Computed values

When the HfRu2Si2(100) surface [I4/mmm] (6.1 Å thin film) is calculated with WC, the electronic DOS in a window of about ±0.2 eV centered on the Fermi energy is 0.613 states/eV per atom.

When the Ca4Mg3(11-20) surface [R-3] (14.9 Å thin film) is calculated with DFT (PBEsol), the electronic DOS in a window of about ±0.2 eV centered on the Fermi energy is 1.016 states/eV per atom.

When the WTiO4(110) surface [I41md] (9.5 Å thin film) is calculated with HSE06 hybrid DFT, the electronic DOS in a window of about ±0.2 eV centered on the Fermi energy is 0.316 states/eV per atom.

When the Zr6MoRh(100) surface [I4/mmm] (7.0 Å thin film) is calculated with r2SCAN+D3(BJ)-ATM, the electronic DOS in a window of about ±0.2 eV centered on the Fermi energy is 0.842 states/eV per atom.

When the CuAuSn(100) surface [I4/mmm] (6.1 Å thin film) is calculated with HSE06 hybrid DFT (remark: doubtful), the electronic DOS in a window of about ±0.2 eV centered on the Fermi energy is 0.309 states/eV per atom.

We ran vdW-DF3-opt2 on the ZrIr(001) surface [Cmcm] (8.6 Å thin film) and found that its electronic DOS in a window of about ±0.2 eV centered on the Fermi energy is 0.770 states/eV per atom.

When the La4RuIr(100) surface [Cmmm] (4.7 Å thin film) is calculated with r2SCAN meta-GGA (remark: doubtful), the electronic DOS in a window of about ±0.2 eV centered on the Fermi energy is 1.041 states/eV per atom.

When the MgSc3Ni2(101) surface [P4/mmm] (9.1 Å thin film) is calculated with r2SCAN+rVV10, the electronic DOS in a window of about ±0.2 eV centered on the Fermi energy is 0.880 states/eV per atom.

We ran r2SCAN+rVV10 on a free-standing 2D crystal of CoTeBr [Pmmn] (1L nanosheet) and found that its electronic DOS in a window of about ±0.2 eV centered on the Fermi energy is 0.279 states/eV per atom, its near-E_F spin polarization is 19.69 % and its largest atomic spin magnetic moment is 0.317 μ_B.

When ZrTi3Ge2 [I4mm] is calculated with HSE06 hybrid DFT, the electronic DOS in a window of about ±0.2 eV centered on the Fermi energy is 0.750 states/eV per atom.

When the (100) surface of V2CoNi2Si4 [I4mm] (5.7 Å film) is calculated with DFT (PBEsol), the electronic DOS in a window of about ±0.2 eV centered on the Fermi energy is 0.660 states/eV per atom.

When the PbCdSnTe3(100) surface [Imm2] (6.6 Å thin film) is calculated with HSE06 hybrid DFT (remark: doubtful), the electronic DOS in a window of about ±0.2 eV centered on the Fermi energy is 0.221 states/eV per atom.

When the NbV5(10-10) surface [P-3m1] (3.7 Å thin film) is calculated with r2SCAN meta-GGA, the electronic DOS in a window of about ±0.2 eV centered on the Fermi energy is 1.470 states/eV per atom.

When the CaFePN(100) surface [P4/nmm] (3.6 Å thin film) is calculated with r2SCAN meta-GGA, the electronic DOS in a window of about ±0.2 eV centered on the Fermi energy is 0.289 states/eV per atom, the near-E_F spin polarization is 21.90 % and the largest atomic spin magnetic moment is 2.236 μ_B.

We ran EV93 on the MgPt2Si2(010) surface [C2/m] (13.7 Å thin film) and found that its electronic DOS in a window of about ±0.2 eV centered on the Fermi energy is 0.323 states/eV per atom.

We ran r2SCAN+SOC on Sc6ZnTe2 [P-62m] and found that its electronic DOS in a window of about ±0.2 eV centered on the Fermi energy is 1.062 states/eV per atom.

When the (11-20) surface of CoNiCu2 [R-3m] (6.2 Å film) is calculated with DFT (PBEsol), the electronic DOS in a window of about ±0.2 eV centered on the Fermi energy is 0.969 states/eV per atom, the near-E_F spin polarization is -58.74 % and the largest atomic spin magnetic moment is 1.842 μ_B.

We ran EV93 on the CaMg2Cu4(100) surface [I4/mcm] (7.7 Å thin film) (remark: doubtful) and found that its electronic DOS in a window of about ±0.2 eV centered on the Fermi energy is 0.370 states/eV per atom.

We ran r2SCAN meta-GGA on the In3AsS2(100) surface [Immm] (7.9 Å thin film) and found that its electronic DOS in a window of about ±0.2 eV centered on the Fermi energy is 0.160 states/eV per atom.

When the V4AlSe8(001) surface [F-43m] (10.1 Å thin film) is calculated with DFT (PBEsol), the electronic DOS in a window of about ±0.2 eV centered on the Fermi energy is 0.399 states/eV per atom, the near-E_F spin polarization is 18.01 % and the largest atomic spin magnetic moment is 1.302 μ_B.

We ran DFT-LDA on a (110) film of Mg4AgIn5 (about 9 Å thick) (remark: doubtful) and found that its electronic DOS in a window of about ±0.2 eV centered on the Fermi energy is 0.506 states/eV per atom.

When the Co2Hf3Si4(110) surface [C2/m] (3.6 Å thin film) is calculated with DFT (PBEsol), the electronic DOS in a window of about ±0.2 eV centered on the Fermi energy is 0.888 states/eV per atom.

When the PdAu2Cu2Zn2(001) surface [C2/m] (12.5 Å thin film) is calculated with r2SCAN+SOC (remark: doubtful), the electronic DOS in a window of about ±0.2 eV centered on the Fermi energy is 0.303 states/eV per atom.

We ran HSE06 hybrid DFT on the VRh5(010) surface [Cmmm] (5.6 Å thin film) and found that its electronic DOS in a window of about ±0.2 eV centered on the Fermi energy is 0.679 states/eV per atom.